Simulation summary

Crystal & Symmetry & Theory & Result \\
\hline
Tl$_{3}$Gd & Pm$\bar{3}$m, #221 & DFT (r2SCAN) & density 11.94 g/cm³; energy above competing phases -39 meV/atom; cohesive energy 2.87 eV/atom; states at Fermi level 0.52 per eV per atom \\
V$_{3}$La$_{2}$Li$_{2}$O$_{10}$ & I4/mmm, #139 & r²SCAN+U & density 5.40 g/cm³; energy above competing phases 44 meV/atom \\